Computed values

According to PET-MAD-S 1.6 (machine-learned potential), K2GeBr4 (C2/m) has a formation enthalpy of -1.5 eV/atom. According to optB86b-vdW, AgTlTe (Pnma) (remark: doubtful: it includes the strain energy of another functional's geometry) has a formation enthalpy of -0.2 eV/atom. In experiments on it, the formation enthalpy is -62.8 kJ/mol (298 K, EMF). According to r²SCAN, CrCu5 (Cmmm) has a formation enthalpy of 0.1 eV/atom. At the rSCAN level, PbZn3Se2Te2 (Amm2) (remark: doubtful: it includes the strain energy of another functional's geometry) shows a formation enthalpy of -0.6 eV/atom. According to HSE, Cd1 Pb3 S1 Se2 Te1 (Amm2) (remark: doubtful: it includes the strain energy of another functional's geometry) has a formation enthalpy of -0.5 eV/atom. At the r2SCAN+D3(BJ)-ATM level, O8 Sr3 V2 (R3̄m) shows a formation enthalpy of -3.2 eV/atom. According to GGA-PBEsol, Ir1 Pt1 Ti4 (P4/mmm) has a formation enthalpy of -0.7 eV/atom. At the DFT-LDA level, ordered TiS₁.₅Te₀.₅ (Pmn2₁) (remark: doubtful: it includes the strain energy of another functional's geometry) shows a formation enthalpy of -1.3 eV/atom. According to MS0, FrScSe2 (R-3m) has a formation enthalpy of -1.7 eV/atom. According to optB86b-vdW, Ba2 Li1 N1 Te1 (P4/mmm) (remark: doubtful: it includes the strain energy of another functional's geometry) has a formation enthalpy of -1.0 eV/atom. According to HSE, Cu1 Na2 S4 Ta1 (I4̄2m) has a formation enthalpy of -1.0 eV/atom. According to rVV10, BiSb3Se6 (Pm) has a formation enthalpy of -0.3 eV/atom.